Computed values

HfCl4 adsorbed on a full inhibitor layer of aniline (bound by aniline + OH* → C6H6N* + H2O; 3.9 per nm²), less one molecule per cell, on amorphous Ta2O5 with 4.7 OH/nm² (1.27 nm² slab cell, gas phase at 10 Pa) was studied in transition-state theory on rev-vdW-DF2//r2SCAN+rVV10 (remark: not checked against measurements; one patch of a glass that a learned potential made; the slab has a lower form; with estimated vibrations), where its log10 of the equilibrium fractional coverage by the intact molecule, ignoring reactions (250 °C) equals -5.4.
Within scalar-relativistic r2SCAN, an isolated Co⁰–Rh⁰ atom pair (state: lowest found, ratio: interaction energy / unscreened nuclear repulsion energy) (remark: not checked against measurements; r2SCAN's free Co atom has a configuration that isn't the lowest in CCSD(T)) is found to have a screening function (1.5 Å apart) of 0.000540, a screening function (1.6 Å apart) of 0.000226, a screening function (1.8 Å apart) of -0.000153 and a screening function (2 Å apart) of -0.000292.
electron-impact ionization of [CuF]2(g) with fragmentation (ion: CuF⁺, neutral: CuF, outgoing electrons: 2) was studied in CCSD(T)//ωB97X-D3(BJ) (remark: not checked against measurements), where its thermochemical threshold energy at 0 K equals 12.51 eV.
gaseous SeOCl2⁺ (doublet, cation of: dichlorooxoselenium) was studied in ωB97X-D3(BJ), where its Hirshfeld charge on the Se atom equals 0.69 e, its Hirshfeld charge on the O atom equals -0.01 e, its Hirshfeld charge on each Cl atom equals 0.16 e, its Hirshfeld spin population on the Se atom equals 0.09, its Hirshfeld spin population on the O atom equals 0.79 and its Hirshfeld spin population on each Cl atom equals 0.06.
the gas-phase addition of H2O to RuO4 to form RuO3(OH)2 was studied in PW6B95-D3(BJ)//ωB97X-D3(BJ) (remark: not checked against measurements; a species has a lower, rearranged form), where its reaction enthalpy at 298 K equals 100.5 kJ/mol.
CH3CH(CH2)CH3 transfer from adsorbed Ru(CH3CH(CH2)CH3)Cl3 to the Al-terminated RuAl(100) surface to leave adsorbed RuCl3 was studied in rev-vdW-DF2 (remark: this method missed its lab check), where its activation barrier from the adsorbed reactant equals 1.19 eV.
Within rev-vdW-DF2, Rh(cod)Cp adsorbed on Rh(111) (cod: 1,5-cyclooctadiene) is found to have a shortest bond from adsorbate C to surface Rh of 2.16 Å, a longest Rh-C bond length within the adsorbate of 2.43 Å and a longest C-C bond length within the adsorbate of 1.54 Å.
TiN (Fm-3m) (in tension along [111], other stresses relaxed) was studied in r2SCAN, where its transverse strain (along [1-10], at 15% tensile strain) equals -2.7 %.